Computed values

At the rev-vdW-DF2 level, acac ligand detachment from Ru(acac)3* to give Ru(acac)2* + acac* on Ru(0001) with Al preadsorbed at 13.2 × 10¹⁴ atoms/cm² (1.59 nm² cell, acac: acetylacetonate) (remark: the surface itself rearranges; the search may have missed a lower arrangement of the layer; DFT didn't follow the whole path) shows a d(Ru–O) at the transition state for the bond being cleaved of 2.05 angstrom, a magnitude of the imaginary vibrational wavenumber at the saddle point, slab kept rigid of 113 cm-1 and a ZPE correction to the forward barrier of -0.03 eV.